Compound & Case & Method & Remark & log10 θeq of the intact molecule at 250 °C, neglecting reactions \\
\hline
methylated amorphous SiO2 (a model of SiOCH), with 2.8 Si-CH3 and 1.4 OH per nm², carrying the product of Ru(chd)(CO)3 → Ru(chd)(CO)2* + CO & H2 adsorbed, 1.45 nm² surface unit cell, gas-phase pressure of 10 Pa & transition-state theory on HSE06-D3(BJ)//r2SCAN+rVV10 & not checked against measurements; one patch of a glass that a learned potential made; the slab may have a lower form & -6.9 \\
W(110), with half a layer of O in threefold hollows (2×1) & tetrakis(ethylmethylamido)hafnium adsorbed, 1.13 nm² cell, gas at 10 Pa & transition-state theory on optB88-vdW//r2SCAN+rVV10 & not checked against measurements; crowded by its periodic images & 0.0 \\
clean ruthenium (0001) surface & RuO4 adsorbed on a full inhibitor layer of 1,2,4-triazole (bound by triazole → C2H3N3*; 3.8 per nm²), less one molecule per cell,, 1.57 nm² surface unit cell, gas-phase pressure of 10 Pa & transition-state theory on rev-vdW-DF2//r2SCAN+rVV10 & not checked against measurements; with estimated vibrations & 0.0 \\
amorphous Si3N4 with 4.3 NH2 and 4.3 NH per nm², carrying the product of N-H* + MoO2Br2 → N-MoO2Br* + HBr & H2 adsorbed, 1.16 nm² cell, gas at 10 Pa & transition-state theory on r2SCAN+rVV10 & not checked against measurements; one patch of a glass that a learned potential made; the precursor's own reaction is doubtful; the slab has a lower form & -7.6 \\